Compound; Symmetry; Case; Method; Remark; Result
Ba2Rh5Ge4; Fmmm; -; HSE12s; -; DOS within ~0.4 eV of EF 0.350 states/eV per atom
Ta5Ni8; R-3m; -; GGA-PBEsol; -; "DOS within ~0.4 eV of EF 0.771 states/eV per atom; arithmetic mean of the Voigt and Reuss shear moduli 66.38 GPa; VRH Young's modulus 181.9 GPa; elastic stiffness constant C11 378.0 GPa; elastic stiffness constant C12 171.1 GPa; elastic stiffness constant C13 155.4 GPa"
Ti2TaCu6; P6/mmm; -; LDA (VWN); -; DOS within ~0.4 eV of EF 0.558 states/eV per atom
Y8SnSb3Te4; R-3m; -; r2SCAN+SOC; -; DOS within ~0.4 eV of EF 0.335 states/eV per atom
α-stannous oxide; P4/nmm; -; vdW-DF-cx; -; DOS within ~0.4 eV of EF 0.051 states/eV per atom
Sr5AgO6; C2/m; -; r2SCAN+D4; -; DOS within ~0.4 eV of EF 0.349 states/eV per atom
Ti2TaB6; P-31m; neutral H_i, periodic cell with 27 atoms; TASK; -; DOS within ~0.4 eV of EF 0.208 states/eV per atom
Zr5Sn3C; P63/mcm; -; DFT-LDA; -; DOS within ~0.4 eV of EF 0.564 states/eV per atom
ScZr4Se8; R-3m; neutral V_Se (4-fold site), periodic cell with 26 atoms; r2SCAN+D3(BJ); -; DOS within ~0.4 eV of EF 0.424 states/eV per atom
W2Mo2Si6GeC9; Cm; widely separated impurity pair; vdW-DF3-opt2; -; DOS within ~0.4 eV of EF 0.393 states/eV per atom
austenite (iron); -; Co_Fe, 6.25% Co doping; HSE; -; "DOS within ~0.4 eV of EF 0.568 states/eV per atom; degree of spin polarisation around EF -64.69 %; net spin magnetisation per cell 47.5 μ_B; maximum site-projected spin moment 3.184 μ_B"
Nb5Se4; I4/m; W_Nb (12-fold site), on 1 of 15 sublattice sites; r2SCAN+SOC; doubtful: the average over energy may be far from the value at the Fermi level itself, and can even change the other way; DOS within ~0.4 eV of EF 0.534 states/eV per atom
NaBaNb2O6; Cmmm; neutral Nb interstitial, 30-atom cell; HISS+SOC; -; DOS within ~0.4 eV of EF 0.202 states/eV per atom
Ca3ZnO; R-3m; N_O, on 1 of 7 sublattice sites; DFT-LDA; -; DOS within ~0.4 eV of EF 0.642 states/eV per atom
VMo3Ge8; Immm; -; mBEEF; -; DOS within ~0.4 eV of EF 0.319 states/eV per atom
La2PtZn3Ga4; P-4m2; neutral V_Ga (site 2 of 3), periodic cell with 40 atoms; GGA-PBEsol; -; DOS within ~0.4 eV of EF 0.498 states/eV per atom
VTeSe4; C2/m; Bi substituting for Te, 1 in 6; r2SCAN+D3(BJ); -; "DOS within ~0.4 eV of EF 0.355 states/eV per atom; degree of spin polarisation around EF 36.49 %; net spin magnetisation per cell 6.585 μ_B; maximum site-projected spin moment 1.558 μ_B"
Ca3Mg3Pd5AuGa6; P31m; middle dopant pair; GGA-PBEsol; -; DOS within ~0.4 eV of EF 0.399 states/eV per atom
Ge6C; C2/m; Sb_Ge (site 5 of 6), on 1 of 24 sublattice sites; r²SCAN; -; DOS within ~0.4 eV of EF 0.090 states/eV per atom
Sc2Rh5B2Ge; P4/mbm; Si_Ge, on 1 of 4 sublattice sites; GGA-PBEsol; -; DOS within ~0.4 eV of EF 0.269 states/eV per atom
Mo6SnSe8; R-3; neutral Mo vacancy, 30-atom cell; HSE; -; DOS within ~0.4 eV of EF 0.282 states/eV per atom
BaPdCu5P2; P4/mmm; -; HSE; -; DOS within ~0.4 eV of EF 0.207 states/eV per atom
CoNi2Sb; P4/mmm; Sn_Sb, 12.5% Sn doping; TASK; -; DOS within ~0.4 eV of EF 0.889 states/eV per atom
HfRhP; P31m; neutral V_P (next to 6 Hf and 3 Rh), periodic cell with 27 atoms; v2-sregTM; -; DOS within ~0.4 eV of EF 0.551 states/eV per atom
Li2PdSb; F-43m; neutral V_Sb, periodic cell with 32 atoms; HSE; -; DOS within ~0.4 eV of EF 0.280 states/eV per atom
Zr5Te6; P-3m1; -; MS1; -; DOS within ~0.4 eV of EF 0.566 states/eV per atom
MgLaCuZn; F-43m; Ca_Mg, on 1 of 8 sublattice sites; HSEsol; -; DOS within ~0.4 eV of EF 0.449 states/eV per atom
VNbCSn; P-3m1; neutral v_C (next to 6 Nb), periodic cell with 32 atoms; AM05; -; DOS within ~0.4 eV of EF 0.654 states/eV per atom
Ba2PdAu3Zn4; P-4m2; -; HSEsol; -; DOS within ~0.4 eV of EF 0.392 states/eV per atom
Hf2TaSSe5; P3m1; -; r2SCAN+D3(BJ); -; DOS within ~0.4 eV of EF 0.257 states/eV per atom
MgNi4Ga3; R-3m; In_Ga (8-fold site), on 1 of 12 sublattice sites; DFT-LDA; -; DOS within ~0.4 eV of EF 0.488 states/eV per atom
VNi6Si; P4/mmm; Pt_Ni (next to 8 Ni and 4 Si), 8.33% Pt doping; TM; doubtful: the average over energy may be far from the value at the Fermi level itself, and can even change the other way; DOS within ~0.4 eV of EF 0.847 states/eV per atom